{"compound": "triclinic ordered GeSe0.75S0.25", "space_group": "P-1, no. 2", "system": "silicon-for-sulfur substitution (Si_S), an ordered alloy", "method": "HSE06", "closest silicon–selenium distance, charge state +2 [Å]": 2.41, "silicon displacement from the lattice site in the +2 charge state [Å]": 0.91, "closest silicon–germanium distance, charge state 0 [Å]": 2.45, "silicon displacement from the lattice site in the 0 charge state [Å]": 0.60, "closest silicon–germanium distance, charge state -2 [Å]": 2.46, "silicon displacement from the lattice site in the -2 charge state [Å]": 0.15}
{"compound": "cubic ordered Mg0.25Zn0.75Se", "space_group": "P-43m, no. 215", "system": "silicon interstitial defect (Si_i), an ordered alloy", "method": "r²SCAN", "remark": "the guest may have taken a host atom's site", "closest silicon–selenium distance, charge state +4 [Å]": 2.30}
{"compound": "rhombohedral Bi2Se3", "space_group": "R-3m", "system": "Si on Se's site, on the 6c site with 3 Bi neighbours at a mean 2.85 Å", "method": "HSE06", "closest silicon–selenium distance, charge state +4 [Å]": 2.35, "silicon displacement from the lattice site in the +4 charge state [Å]": 2.19, "closest silicon–selenium distance, charge state 0 [Å]": 2.36, "silicon displacement from the lattice site in the 0 charge state [Å]": 0.44}